First-principles data

HBr/m-HfO2(-111) at a coverage of 1.5 HBr per nm², starting from the clean surface, 1.31 nm^2 surface supercell by r²SCAN+rVV10 (remark: from a provisional projection) -> bond-averaged H-O ICOHP for added H atoms with O coordination number 1 -9.21 eV, average covalent bond order ICOBI between H and O for newly added H bonded to 1 O 0.78
hydroxyl-covered (111) facet of bixbyite-structured In2O3 carrying 3.4 bridged OH groups per square nanometer, after taking up 4.5 HF per square nanometer, 1.78 nm^2 surface supercell by r²SCAN+rVV10 (remark: a rebuilt layer, which a real surface needn't reach; from a provisional projection) -> bond-averaged H-O ICOHP for added H atoms with O coordination number 1 -9.16 eV, average covalent bond order ICOBI between H and O for newly added H bonded to 1 O 0.75
a rearranged form of fluorinated monoclinic ZrO2(-111), with F, after adsorbing 6.0 HF per nm², 1.33 nm² cell by r²SCAN+rVV10 (remark: a rebuilt layer, which a real surface needn't reach; from a provisional projection) -> bond-averaged H-O ICOHP for added H atoms with O coordination number 1 -9.09 eV, average covalent bond order ICOBI between H and O for newly added H bonded to 1 O 0.72
α-cristobalite SiO2(101) with an initial single-silanol density of 4.9 nm⁻², following HCl adsorption at 3.7 nm⁻², 1.63 nm^2 surface supercell by r²SCAN+rVV10 (remark: from a provisional projection) -> bond-averaged H-O ICOHP for added H atoms with O coordination number 1 -8.34 eV, average covalent bond order ICOBI between H and O for newly added H bonded to 1 O 0.63